Simulation summary

Formula; Space group; Case; Method; Remark; Result
ordered MgZnSi0.5Ge0.5O4; #8; -; rigid-ion Morse (force field); -; "Voigt–Reuss–Hill shear modulus 24.53 GPa; Hill-averaged Young's modulus 68.72 GPa; highest Γ-point phonon frequency of the simulation cell 941.9 1/cm; energy relative to the composition-weighted average of MgZnSiO4 and MgZnGeO4 in their Cm forms 4.730 meV/atom; Poisson's ratio (Voigt–Reuss–Hill average) 0.401; longitudinal wave velocity of the polycrystalline aggregate 5.974 km/s"
BaSrCaFeO6; F-43m; -; DFT-LDA; -; "DOS within ~0.4 eV of EF 0.581 states/eV per atom; spin polarization ratio near the Fermi energy -26.87 %; largest atomic spin magnetic moment 2.192 μ_B"
F6MoNa2; #162; -; r²SCAN; -; heat of formation -2.90 eV atom⁻¹
ordered Hf0.25Zr0.75O2; #6; -; r²SCANh; -; "photon energy at which the absorption coefficient reaches 10 μm⁻¹ 5.920 eV; 589 nm reflectivity 15.73 %; n at 589 nm 2.315; k at 589 nm 0.000; n at 193 nm 3.239; k at 193 nm 0.398"
Hf4Zr2AlAs2; Amm2; -; LAK; doubtful: it includes the strain energy of another functional's geometry; heat of formation -0.63 eV atom⁻¹
Rh3Sn; #221; Zn_Sn, doped with 25% zinc; HSE; -; DOS within ~0.4 eV of EF 0.603 states/eV per atom
Au2PSr; #119; (100) face, t_film = 8.7 Å; r²SCAN; -; E_vac − E_VBM 3.68 eV
CoCu; R-3m; (10-11) surface, 4.3 Å film; GGA-PBEsol; -; net spin moment 0.84 μB/atom
Na10SrSn12; I-43m; neutral Na-on-Sn antisite, 46-atom cell; HSE; -; net spin magnetisation per cell 1 μ_B
Br5Cs2MoO; #107; (100) face, t_film = 7.5 Å; HSE; -; E_vac − E_VBM 6.78 eV
CoIr3In8; P422; -; GGA-PBEsol; -; heat of formation -0.12 eV atom⁻¹
NbO2; P-1; (010) surface, 8.6 Å film; r²SCAN; -; surface energy per unit area 0.97 J/m2
Ta2Co2AlSb; I-42d; neutral Co vacancy, 24-atom cell, from the pure elements; HSE; doubtful: it includes the strain energy of another functional's geometry; formation energy E_f 3.24 eV
Zr2PdGa; P4/mmm; (110) surface, 8.5 Å film; HSE; -; electron work function 3.78 eV
As2IrLaRh; #129; (100) face, t_film = 6.5 Å; HSE; -; calculated bandgap energy 0.00 eV
La2GeI2; R-3m; sheet, 2 layers; r²SCAN+D3(BJ)-ATM; -; energy of cleavage 0.18 J/m2
ordered HgS0.25Se0.5Te0.25; #121; -; rev-vdW-DF2; -; calculated E_LUMO − E_HOMO 0.000 eV
Cr5KSe8; #12; neutral v_Se (site 4 of 4), 28 atoms per supercell; r²SCAN; -; "mean radial shift ⟨Δr⟩ of the defect's first neighbours (negative if inward) 0.126 Å; max. displacement of host atoms 0.210 Å"
ordered Rb0.5K0.5ZnP; #164; (11-20) face, t_film = 6.1 Å; DFT-LDA; -; E_vac − E_VBM 3.74 eV
IrO7Y3; #20; -; GGA-PBEsol; "not the ground state; doubtful"; spin polarization ratio near the Fermi energy -38.49 %
YbPt3; Pm-3m; (111) surface, 9.3 Å film; HISS; -; electron work function 4.24 eV
IrMgSc2; -; thin (110)-oriented layer, ~9 Å thick, indexed on the ordered crystal's axes, outermost Ir replaced by Rh; optB86b-vdW; -; DOS within ~0.2 eV of EF 0.869 states/eV per atom
Sr2Cu3InGe4; P-4m2; Ga substituting for In, 1 in 4; BEEF-vdW; -; DOS within ~0.4 eV of EF 0.329 states/eV per atom
PbSe6SrZr2; #31; -; r²SCAN; -; harmonic average of the effective mass of holes over crystal directions 0.499 m_0